DFT results

According to DFT-r2SCAN, interstitial C at the asymmetric 61.9° grain boundary (1 -5 5)/(-7 -1 1) (Σ17) in bcc Mo (site ranked 61 of 64 from the most stable by a learned potential, 0.71 solute atoms per nm²) (remark: not checked against measurements) has a segregation energy relative to the most stable bulk Mo site (negative = bound) of -0.07 eV.